Task: estimate the rev-vdW-DF2 result for a Si₂H₆ adsorbate on Si-terminated Mo₃Si(110) bearing 5.9 I atoms nm⁻² (supercell area of 1.35 nm²) (remark: this method missed its lab check on clean surfaces; it may split as it lands; an adsorbate has partly split; it binds differently on the clean surface).
Answer: change in adsorption energy from the clean surface (positive if weaker) 1.45 eV

Task: estimate the rev-vdW-DF2 result for Mo(CH2CHCHCH2) adsorbed on Mo(110) precovered with 8.0 O per nm² (1.12 nm² cell) (remark: this method missed its lab check on clean surfaces; it binds differently on the clean surface).
Answer: change in adsorption energy from the clean surface (positive if weaker) 1.54 eV